With DFT-r2SCAN, we obtain for Sr2CaYS4 in P2/m an elastic stiffness C44 of 56.1 GPa, an elastic stiffness C55 of 54.5 GPa, an elastic stiffness C66 of 43.4 GPa, an elastic stiffness C15 of -15.6 GPa, an elastic stiffness C25 of 16.5 GPa and an elastic stiffness C35 of -0.7 GPa. With DFT-r2SCAN, we obtain for MnCo₃Al₂ in P4/mmm, tetragonal a shear elastic modulus of 124 GPa, an elastic modulus of 304 GPa, a Poisson coefficient of 0.22, a volumetric mass density of 6.87 g/cm³, an inverse volume compressibility of 184 GPa and an elastic anisotropy (universal index) of 0.39. Calculations on Y₆InGa₂ in Immm, orthorhombic with DFT-r2SCAN yield an interband contribution to ε_2 at 3 eV of 9.4 and an interband contribution to ε_2 at 5 eV of 7.0. With r2SCAN+rVV10, we obtain for Rb₂USe₂Br₂ in I4/mmm, tetragonal a heat of formation of -1.72 eV atom⁻¹. With r2SCAN+rVV10, we obtain for RbCeNiS₃ in Cmcm, orthorhombic a bulk elastic modulus of 35 GPa. With DFT-r2SCAN, we obtain for Sc₂Pt₂Al in Immm, orthorhombic a computed electronic band gap E_g with SOC included of 0.00 eV. Calculations on Sr₂CoMoO₆ in C2/m, monoclinic with r2SCAN+U yield a number of 3d electrons per cobalt atom in filled states of 7.1, a DOS-weighted average of E − E_VBM over occupied Co 3d states of -2.62 eV, a number of 4d electrons per molybdenum atom in filled states of 3.3, a DOS-weighted average of E − E_VBM over occupied Mo 4d states of -5.00 eV, a number of 2p electrons per oxygen atom in filled states of 5.1 and a DOS-weighted average of E − E_VBM over occupied O 2p states of -2.94 eV. Calculations on LaMo₆S₈ in R3̄, rhombohedral with DFT-r2SCAN yield a ρ × λ (worst axis) of 80.9 ×10⁻¹⁶ Ω m². With r2SCAN+U shifted to the HSE06 gap, we obtain for CuZnCoF₆ in C2/c, monoclinic a long-wavelength refractive index of 1.57, a high-frequency dielectric constant ε_∞ of 2.47, a n(589 nm) of 1.59, a Δn(λ → ∞) of 0.039, a Δn at 589 nm of 0.043 and an Abbe's number of 32. With DFT-r2SCAN, we obtain for ScCu₄Ag in F4̄3m, cubic an unscreened intraband plasma energy of 4.22 eV, a lowest plasmon energy of 9.75 eV, a −ε′/ε″ (633 nm) of 0.38, an opaque-surface solar absorptance α_sol of 36 %, a fraction of daylight transmitted by a 10-nm-thick film of 28 % and a ⟨ε_2^inter⟩ (800–2500 nm) of 34. With DFT-HSE06, we obtain for K3WF7 in Cm a maximum absolute local magnetic moment on W (atomic-sphere integration) of 0.99 μ_B. With r2SCAN+rVV10, we obtain for NaTl₂RuCl₆ in Fm3̄m, cubic an abs(m_spin) on Ru (SOC) of 0.71 μ_B and a net spin magnetisation including spin-orbit coupling of 0.99 μB per formula unit.